Calculations on Cu1 Ta1 W6 in P4/mmm, tetragonal with BLYP (remark: doubtful: it includes the strain energy of another functional's geometry) yield a formation enthalpy of 0.2 eV/atom.
Calculations on NbIr in P4/mmm (+1% uniaxial strain along [001]) with r²SCAN yield a strain averaged over the two transverse directions of -0.328 %.